Calculated properties

Crystal & System & Theory & Remark & Bader charge of O (ground state) [e] & Bader charge of O (with the core hole, counting its charge) [e] & Range of the initial-state O 1s shifts over the like atoms (highest less lowest) [eV] \\
\hline
a-SiO$_{2}$ functionalized with OH at 4.1 groups/nm² & surface O atom (bonded to H and Si; donating an H bond to O; level with the surface's top heavy atom; one of 2 alike) & r²SCAN on r²SCAN+rVV10 geometries & one small patch, and a learned potential made the glass; the surface is metastable, as it has a lower form & -1.52 & -0.89 & 0.27 \\